DFT results

formula & space group & functional & electron effective mass [electron masses] \\
\hline
PInO$_{3}$ & Cmc2$_{1}$ & BLYP & 0.49 \\